{"formula": "ZrTi3C2", "sg": "R-3m", "xc": "DFT (r2SCAN)", "density [g/cm³]": 4.98, "energy above competing phases [meV/atom]": 30, "cohesive energy [eV/atom]": 6.55, "states at Fermi level [per eV per atom]": 0.34}
{"formula": "tetragonal Zn₂SiSe₄", "sg": "I-4, No. 82", "xc": "DFT (r2SCAN)", "density [g/cm³]": 4.83, "energy above competing phases [meV/atom]": 25, "cohesive energy [eV/atom]": 3.22}
{"formula": "Cu8Ag", "sg": "I4/mmm", "xc": "DFT (r2SCAN)", "density [g/cm³]": 9.38, "energy above competing phases [meV/atom]": 45, "cohesive energy [eV/atom]": 3.74, "states at Fermi level [per eV per atom]": 0.29}
{"formula": "chalcopyrite ZnSiAs₂", "sg": "I-42d, No. 122", "expt.": "density = 4.7 g/cm³ (chalcopyrite)", "xc": "r2SCAN+rVV10", "density [g/cm³]": 4.76, "energy above competing phases [meV/atom]": -112, "cohesive energy [eV/atom]": 3.42}
{"formula": "rhombohedral KLi₂YI₆", "sg": "R3, No. 146", "xc": "r2SCAN+rVV10", "density [g/cm³]": 4.08, "energy above competing phases [meV/atom]": 34, "cohesive energy [eV/atom]": 3.23}
{"formula": "YZr2N3", "sg": "I4/mmm", "xc": "DFT (r2SCAN)", "density [g/cm³]": 6.78, "energy above competing phases [meV/atom]": 46, "states at Fermi level [per eV per atom]": 0.25}
{"formula": "hexagonal V₂AlN", "sg": "P6₃/mmc, No. 194", "xc": "DFT (r2SCAN)", "density [g/cm³]": 5.08, "energy above competing phases [meV/atom]": 33, "cohesive energy [eV/atom]": 5.33, "states at Fermi level [per eV per atom]": 0.50}
{"formula": "trigonal Na₂Mg(SO₄)₂", "sg": "P-3, No. 147", "xc": "DFT (r2SCAN)", "density [g/cm³]": 2.56, "energy above competing phases [meV/atom]": 15, "cohesive energy [eV/atom]": 4.53}
{"formula": "cubic PuTl₇", "sg": "Fm-3m, No. 225", "xc": "DFT (r2SCAN)", "density [g/cm³]": 12.10, "energy above competing phases [meV/atom]": 24, "cohesive energy [eV/atom]": 2.31, "states at Fermi level [per eV per atom]": 0.84}
{"formula": "monoclinic Cd₂Ge₂As₃P", "sg": "C2, No. 5", "xc": "DFT (r2SCAN)", "density [g/cm³]": 5.30, "energy above competing phases [meV/atom]": 2, "cohesive energy [eV/atom]": 2.89}
{"formula": "trigonal Hf₂Zr₂O", "sg": "P-3m1, No. 164", "xc": "DFT (r2SCAN)", "density [g/cm³]": 9.87, "energy above competing phases [meV/atom]": 106, "cohesive energy [eV/atom]": 6.50, "states at Fermi level [per eV per atom]": 0.72}
{"formula": "orthorhombic LiPrGe₂", "sg": "Pnma, No. 62", "xc": "DFT (r2SCAN)", "density [g/cm³]": 5.76, "energy above competing phases [meV/atom]": -57, "states at Fermi level [per eV per atom]": 0.27}
{"formula": "orthorhombic FeCoSi", "sg": "Pnma, No. 62", "xc": "DFT (r2SCAN)", "density [g/cm³]": 6.92, "energy above competing phases [meV/atom]": 107, "cohesive energy [eV/atom]": 4.97, "states at Fermi level [per eV per atom]": 0.24}
{"formula": "cubic SrNiH₃", "sg": "Pm-3m, No. 221", "xc": "DFT (r2SCAN)", "density [g/cm³]": 5.08, "energy above competing phases [meV/atom]": 28, "cohesive energy [eV/atom]": 3.15, "states at Fermi level [per eV per atom]": 0.18}
{"formula": "Fe13Pt3", "sg": "Amm2", "xc": "DFT (r2SCAN)", "density [g/cm³]": 10.76, "energy above competing phases [meV/atom]": 33, "cohesive energy [eV/atom]": 4.99, "states at Fermi level [per eV per atom]": 0.53}
{"formula": "monoclinic Sc₅Al", "sg": "P2₁/m, No. 11", "xc": "DFT (r2SCAN)", "density [g/cm³]": 3.05, "energy above competing phases [meV/atom]": 25, "cohesive energy [eV/atom]": 4.13, "states at Fermi level [per eV per atom]": 0.98}
{"formula": "Dy4Mg3Co2", "sg": "P2/m", "case": "no spin", "xc": "DFT (r2SCAN)", "density [g/cm³]": 6.61, "states at Fermi level [per eV per atom]": 0.744}
{"formula": "tetragonal GeVO₄", "sg": "I4₁md, No. 109", "xc": "r2SCAN+U", "density [g/cm³]": 5.43, "energy above competing phases [meV/atom]": -1}
{"formula": "monoclinic In₂SnBi₂", "sg": "C2/m, No. 12", "xc": "r2SCAN+rVV10", "density [g/cm³]": 8.74, "energy above competing phases [meV/atom]": 124, "cohesive energy [eV/atom]": 2.68, "states at Fermi level [per eV per atom]": 0.42}
{"formula": "scheelite-type KIO₄", "expt.": "density = 3.6 g/cm³", "xc": "DFT (r2SCAN)", "density [g/cm³]": 3.71, "energy above competing phases [meV/atom]": 78, "cohesive energy [eV/atom]": 3.00}
{"formula": "orthorhombic Ba₃InAs₃", "sg": "Pnma, No. 62", "xc": "r2SCAN+rVV10", "density [g/cm³]": 5.35, "energy above competing phases [meV/atom]": -36, "cohesive energy [eV/atom]": 3.87}
{"formula": "LiNbO3-type MgSnO₃", "xc": "DFT (r2SCAN)", "density [g/cm³]": 5.70, "energy above competing phases [meV/atom]": 6, "cohesive energy [eV/atom]": 5.01}
{"formula": "monoclinic Sr₂LuRuO₆", "sg": "P2₁/c, No. 14", "xc": "DFT (r2SCAN)", "density [g/cm³]": 6.81, "energy above competing phases [meV/atom]": -43, "cohesive energy [eV/atom]": 5.87}
{"formula": "rhombohedral Fe₃Pb₂", "sg": "R-3m, No. 166", "xc": "DFT (r2SCAN)", "density [g/cm³]": 10.79, "energy above competing phases [meV/atom]": 286, "cohesive energy [eV/atom]": 3.64, "states at Fermi level [per eV per atom]": 0.60}